Simulation summary

Compound; Space group; System; Method; Remark; Result
rupture of the Si–O bond of Si(OSiH₃)F₂-OSiH₃ (a molecular model of SiO₂) on attack by acetic acid in water; -; 3 further explicit waters, etchant at 1 mol/L, associative path; ωB97M-V/C-PCM//B3LYP-D4; this method missed its lab check; ΔG_IM relative to the sum of the isolated reactants (adduct intermediate, T = 25 °C) 51.9 kJ/mol
monoclinic HfO2; P21/c; Ca on Hf's site next to Nb on Hf's site, charge 0, spin 1/2, about C1 symmetry, nucleus: Hf with 7 O at 2.04 to 2.22 Å, 2.21 Å from the atom with the most spin; HSE06; "this charge is never the stable one; the isotropic part lacks core polarization"; "Hf-177 isotropic HFCC -15.2 MHz; ¹⁷⁷Hf anisotropic hyperfine parameter b (A∥ = a + 2b) -0.67 MHz"
mono-Cl-terminated Si(111), one Cl per top-layer Si; -; "etch step (*Si)2SiCl2 + F(g) → (*Si)SiCl2F + *Si• (F• breaking the Si-Si back bond; once the site has reacted with 1 Cl2), 1.15 nm² cell"; HSE06-D3(BJ)//r²SCAN+rVV10 with a CCSD(T) cluster correction; "not checked against measurements; an adsorbed atom starts beneath the surface; includes the strain of a crowded layer"; initial-state adsorption energy E_ads (negative values indicate binding) -0.16 eV
one-layer CuBiP₂S₆ sheet adopting the CuInP₂S₆ structure; -; relaxed from a polar start, dipole pointing up; r²SCAN+rVV10; -; in-plane lattice parameter a 6.250 angstrom
α-quartz SiO₂(0001) with 9.7 geminal OH groups per nm²; -; "etch step (*O)SiF3 + HF(g) + HF(g) → *OH + HF(g) + SiF4(g) (HF breaking the last Si-O back bond, with a second HF as the proton's relay; once the site has reacted with 1 HF), 1.44 nm² cell"; ωB97M-V//r²SCAN+rVV10; "not checked against measurements; other bonds change too"; "E_rxn, isolated reactants to isolated products -0.17 eV; E(adsorbed products) − E(separated reactants) -0.43 eV; co-desorption energy of the two gaseous products 0.25 eV"
amorphous InGaO_x (In/Ga = 1/1); -; O atom (neighbours Ga at 1.87 Å (which has 4 O), Ga at 1.92 Å (5 O), Ga at 2.01 Å (5 O)), defect-free, quenched sample 7; LAK ΔSCF on r²SCAN geometries; "not checked against measurements; a learned potential made the glass"; core-electron binding energy shift ΔCEBE of O 1s from the O mean in the defect-free film 0.47 eV
Ti₃AlC(001)/m-HfO₂(001)/Ti₃AlC(001) MIM structure; -; "O atom (bonded to 3 Hf at 1.98 to 2.13 Å; 3.4 Å from the defect's centre; 4.3 Å into the monoclinic HfO2(001) from the electrode's outer plane) at Nb on Hf's site (2.2 Å into the monoclinic HfO2(001) from the electrode's outer plane) in a stack"; r²SCAN; "one small model of the interface; the stack's own moments are left out"; "ground-state net Bader charge on the oxygen atom -1.32 e; number of screening electrons drawn onto the core-hole atom in states within roughly 1 eV of the Fermi energy 0.00"
hydroxyl-terminated hexagonal La₂O₃(0001) with a surface OH density of 10.0 nm⁻²; -; "surface O atom (bonded to 2 H and 2 La; donating 2 H bonds to O; 0.3 Å above the adsorbate-free surface's top heavy atom) beside reacted HCl (split into Cl (on La) and H (on O)), coverage 0.83 per nm²"; r²SCAN on r²SCAN+rVV10 geometries; "one of several forms of this termination; the surface is metastable, as it has a lower form; other products may be lower; a little less sure, as it converged slowly"; Q_Bader of O (final state, incl. core-hole charge) -0.86 e
amorphous InZnO_x (In/Zn = 5/1); -; 102 O atoms, defect-free, quenched sample 3; r²SCAN with semicore states; "such values missed their lab check; a learned potential made the glass"; "mean absolute C_Q(¹⁷O) (all sites) 2.85 MHz; mean oxygen-17 quadrupolar coupling magnitude C_Q for the 27 atoms with 3 metal nearest neighbours 4.28 MHz; mean oxygen-17 quadrupolar coupling magnitude C_Q for the 73 atoms with 4 metal nearest neighbours 2.33 MHz"
Cu; Fm-3m; randomly placed Ge atoms on Cu sites, 2.9 per 100 lattice sites; LDA on PBEsol geometries; -; g(E_F), electronic density of states per atom at the Fermi level 0.30 states/(eV atom)
adsorbed SiBr₃N(CH₃)₂ on the Mo–Si-terminated t-MoSi₂(110) surface (t = tetragonal); -; -; RPBE//rev-vdW-DF2; "the same calculation in rev-vdW-DF2 missed its lab check; an adsorbate has partly split"; "adsorption energy ΔE_ads (exothermic negative) -0.61 eV; formation energy with gas-phase CH₄, NH₃, SiH₄, HBr and H₂ molecules as reference -0.69 eV"
ruthenia (RuO₂); P4₂/mnm; interstitial C diffusion, in the fastest direction, along [001], under 1 bar each of CH4 and H2, as if the solution stayed dilute and no compound formed; PBEsol + harmonic transition-state theory on rescaled r²SCAN geometries and vibrations; "not checked against measurements; run without spin, though r2SCAN would give the crystal moments; one hop wasn't confirmed by a DFT saddle, so a barrier may be higher"; "log₁₀[Φ/(atoms m⁻¹ s⁻¹)] at 100 °C -38.8; log₁₀[Φ/(atoms m⁻¹ s⁻¹)] at 400 °C -9.5; log₁₀[Φ/(atoms m⁻¹ s⁻¹)] at 800 °C 4.3"
first intermediate, Ge-Si oxidation of Ge(OH)F₂-SiH₃ (SiGe cluster) by H₂O₂, aq.; -; "3 further explicit waters, etchant at 1 mol/L, multistep oxidation; at this point: with the bond broken and nothing in its place"; ωB97M-V/SMD//B3LYP-D4; -; "IAO atomic charge at the Ge centre 0.95 e; IAO charge on the leaving Si 1.02 e"
amorphous In-Ga oxide (In:Ga = 1:2); -; 108 O atoms, defect-free, quenched sample 4; r²SCAN; "not checked against measurements; a learned potential made the glass"; "initial-state O 1s XPS shift (std. dev. over atoms) 0.37 eV; minimum initial-state O 1s binding energy shift relative to the mean -0.96 eV; maximum ΔE_B(O 1s) (initial-state, relative to the atoms' mean) 0.87 eV"
amorphous GaZnO_x (Ga/Zn = 1/5); -; "O atom (bonded to 4 Zn; 3.87 Å from the defect) at an O vacancy holding two H (charge +2; as one H on metal and a hydroxyl; the missing O was bonded to 4 Zn; nearest metals Zn at 1.9 Å, Zn at 2.0 Å, Zn at 2.4 Å, Zn at 2.7 Å and Zn at 3.5 Å)"; LAK on r²SCAN geometries; "such values missed their lab check; a learned potential made the glass"; ¹⁷O quadrupolar coupling constant C_Q -2.74 MHz
a free-standing (001) film of 10 cation layers cut from rutile (P42/mnm) GeO2; -; 2×2 cell, with 8 H2O taken up on each face per 78 Å² cell; LDA on r²SCAN+rVV10 geometries; the same calculation in r2SCAN+rVV10 missed its lab check; "specific surface energy (mean of both faces, relative to the crystal and free H2O at 0 K) -1.1 J/m^2; adsorption energy per H₂O relative to the bare film (negative if favorable) -2.170 eV"
one arsenic atom incorporated substitutionally on the tantalum sublattice 0.9 Å beneath the epsilon-TaN(101̄1) surface terminated by nitrogen; -; As relaxes off the site; BEEF-vdW on rescaled rev-vdW-DF2 geometries; "the same calculation in rev-vdW-DF2 missed its lab check on pure metals; metastable, as a structure with a displaced host atom lies lower"; "formation energy of substitutional As at the Ta site relative to AsH₃(g) − 3/2 H₂(g) and Ta(s) 1.41 eV; segregation energy relative to the equivalent site 3.3 Å below the surface (negative if this site is favored) -2.21 eV"
the gas-phase ligand exchange HfH3Cl + AlH3 → HfH4 + AlH2Cl; -; -; ωB97X-D3(BJ); -; "Hf–Cl bond distance (reacting bond, first reactant) 2.32 angstrom; Mayer bond index for the Hf-Cl bond that reacts in the first reactant 1.15; Hf Hirshfeld charge (first reactant) 0.72 e; d(Al–H) of the reacting bond in the second reactant 1.59 angstrom; BO_Mayer(Al–H) of the reacting bond in reactant 2 0.95; Hirshfeld charge at the Al center of the second reactant 0.49 e"
SiC; F-43m; interstitial Al at the C core of the 90° Shockley partial, Burgers vector 1/6⟨112⟩, line along ⟨110⟩, glide plane (111), core structure: glide set, with the double-period reconstruction, one defect per 12.3 Å of line; HSE06 on r²SCAN geometries; the same calculation in r2SCAN missed its lab check in Si; "segregation energy from the bulk (charge state +3) to the dislocation core (charge state +1), Fermi level at mid-gap, sign chosen so that positive means attraction 2.44 eV; segregation energy to the dislocation for charge state +3, sign chosen so that positive means attraction 1.71 eV"
the reaction AlH(iPr-amd)* → AlH* + iPr-amd* on Al-terminated NiAl(100); -; iPr-amd: N,N'-diisopropylacetamidinate; r²SCAN+rVV10//rev-vdW-DF2; "the same calculation in rev-vdW-DF2 missed its lab check; the barrier may be too low, as DFT didn't follow the whole path"; reaction barrier measured from the adsorbed reactant 0.93 eV
Al₇BN₈; Cm; substitutional C impurity at the Al site (CAl), an ordered alloy, on the 4b site with 4 N neighbours at a mean 1.90 Å, in the growth that favours it most, with chemical potentials relative to the elements of 0 eV for C and -2.23 eV for Al; r²SCAN with HSE06 band edges; "the host itself is unstable; the chemical potentials are unsure; not checked against measurements"; "formation energy E_f of the defect with charge 0 for a Fermi level at the top of the valence band 4.89 eV; formation energy E_f of the defect with charge -2 for a Fermi level at the top of the valence band 12.75 eV"
amorphous multicomponent oxide with In, Ga and Zn cations in a mole ratio of 1:3:2; -; "O atom (neighbours Ga at 1.84 Å (which has 4 O), Zn at 1.90 Å (4 O), Zn at 1.91 Å (4 O); 3.25 Å from the defect) at an O vacancy (charge 0; the missing O was bonded to 2 In and 1 Ga; nearest metals In at 1.3 Å, In at 1.8 Å, Ga at 2.9 Å, Zn at 3.3 Å and Zn at 3.5 Å)"; r²SCAN ΔSCF; "not checked against measurements; a learned potential made the glass"; core-electron binding energy shift ΔCEBE of O 1s from the O mean in the defect-free film -0.09 eV
H/Si₀.₅Ge₀.₅(100)-(2×1) at a coverage of one H on each dimer atom; -; etch step (*Ge)(*Si)(*SiH)GeH + HCl(g) → (*Ge)(*Si)GeHCl + *SiH2 (HCl breaking the Ge-Si dimer bond), at the Ge that starts bonded to H at 1.54, Si at 2.40, Si at 2.46 and Ge at 2.44 Å, whose 2.46 Å bond breaks, 1.22 nm² cell; HSE06-D3(BJ)//r²SCAN+rVV10; "its k-points omit Γ, so the gap may be too wide; one random arrangement of the alloy"; "calculated thin-slab bandgap (before the etch step, surface states included) 2.07 eV; highest occupied orbital energy of the initial slab on the absolute vacuum scale -5.26 eV; slab conduction band minimum (CBM) including surface states, relative to vacuum, before reaction -3.19 eV; calculated band gap of the thin slab at the transition state, including surface states 2.00 eV; calculated thin-slab energy gap with the products still on the surface, taking surface states into account 2.15 eV"
hydrogenated amorphous Si network (H₁₂Si₁₀₈) in which 10% of the atoms are H; -; reaction Si-H + H2S → Si-SH + H2 of one molecule with one Si-H bond, at one 1.5 Å bond picked as typical, with the attacked Si bonded to 1 H and 3 Si, and the leaving H to 1 Si, at the transition state; r²SCAN+rVV10; a learned potential made the glass; "imaginary-mode wavenumber with the rest of the host held rigid 665 cm-1; Si–H distance (attacked atom to leaving atom) 1.78 angstrom; separation between the Si under attack and the incoming molecule's S 2.69 angstrom; separation between the incoming molecule's S and the transferred H 1.89 angstrom; distance of the transferred hydrogen atom from the leaving hydrogen atom 0.88 angstrom"